First-principles data

clean (110) surface of NiAl, surface Ni atom (bonded to 6 Al and 4 Ni, and to Al of the adsorbate; 0.2 Å below the adsorbate-free surface's top heavy atom) beside intact adsorbed AlMeCl2, surface coverage 1.08 nm⁻² by r²SCAN+rVV10 → shortest Ni-Al bond distance 2.39 angstrom, largest bonded Ni–Al distance 2.51 angstrom, d$_{min}$(Ni–Ni) 2.76 angstrom, longest Ni-Ni bond distance 2.91 angstrom, Ni(surface)-Al(adsorbate) bond distance 2.36 angstrom